Simulation summary

formula  space group  method  remark  result
Y₃Rh₉Sn₃Si₂  P-62m, no. 189  DFT (r2SCAN)  -  optical absorption per unit volume of a small spherical particle in water between 400 and 700 nm 16 μm²/μm³; optical absorption per unit volume of a small spherical particle in water between 700 and 1350 nm 4.5 μm²/μm³
Zr₂Mn₃Ni  R-3m, no. 166  DFT (r2SCAN)  metallic, and in good metals electrons carry most of the heat  B/G 1.32; longitudinal wave velocity 5.58 km s⁻¹; shear-wave speed cs 3.43 km s⁻¹; average speed of sound 3.78 km s⁻¹; T_Debye 447 K; κph,min 1.1 W/(m K)